1. Zn₂OS (I4̄2d): strained cells' stresses (r2SCAN) longitudinal modulus, as AMSET was given it 160 GPa
2. Rb₂Sb₄S₇ (P1̄): r2SCAN+rVV10 theoretical least direct gap 2.26 eV
3. tin sesquiselenide (P3̄m1): r2SCAN with the coupling to phonons Sommerfeld coefficient γ in r2SCAN 6.31 mJ/(mol K²)
4. CdZnSe₂ (P4̄m2): a thermal average over PBEsol's bands (fitted to HSE06's) electrons' conductivity mass on HSE06's bands 0.130 mₑ
5. NiTeO₄ (P2/c), temperature: 300, mass of: Te, mass: 183.8: Boltzmann equation in r2SCAN, with Te's mass set to 183.8 (remark: without scattering by spins) mean lattice thermal conductivity at 300 K by the Boltzmann equation in r2SCAN, with one element's mass changed 13.30 W/(m K), lattice thermal conductivity in its best direction at 300 K by the Boltzmann equation in r2SCAN, with one element's mass changed 17.15 W/(m K), lattice thermal conductivity in its worst direction at 300 K by the Boltzmann equation in r2SCAN, with one element's mass changed 11.25 W/(m K), ratio of the best direction's lattice thermal conductivity to the worst's at 300 K by the Boltzmann equation in r2SCAN, with one element's mass changed 1.52, mean lattice thermal conductivity with one isotope of each element at 300 K by the Boltzmann equation in r2SCAN, with one element's mass changed 13.66 W/(m K), lattice thermal conductivity along a at 300 K by the Boltzmann equation in r2SCAN, with one element's mass changed 12.11 W/(m K)
6. SrBi2Se4 (R-3m): rev-vdW-DF2 formation energy -0.9 eV/atom
7. La₅CoIn₂ (Pbam): r²SCAN magnetic moment 0.0 μB/atom
8. Ti3W13 (R-3m): r²SCAN volume 16 Å³/atom
9. CaIn₂P₂(101̄0) slab (P6₃/mmc): r2SCAN+rVV10 surface energy 0.9 J/m2
10. Hg2BeTe3 (Cmc21): r2SCAN+rVV10 lattice thermal conductivity in its best direction at 300 K by the Boltzmann equation in r2SCAN 0.78 W/(m K)
11. V₃Mn₃Si₂ (R32): r²SCAN formation energy -0.4 eV/atom
12. beta-YDS (C2/m): r2SCAN with the gap of HSE06, with independent particles film's extinction coefficient k at 193 nm 0.00, film's refractive index n at 193 nm 1.94
13. CoSeCl (C2/m), gap: G0W0, wavelength: 193, thickness: 500: G0W0@r2SCAN theoretical band gap by G0W0 to which the spectrum is moved 1.42 eV
14. KPrTe₄ (P4/nbm): DD-r2SCANH (remark: 4f levels left out) excess of the least direct gap over the band gap by DD-r2SCANH 0.83 eV
15. SrNi2P4 (Fddd): r²SCAN volume 17 Å³/atom
16. NiTi₂O₅(001) slab (Cmcm): r²SCAN surface energy 1.0 J/m2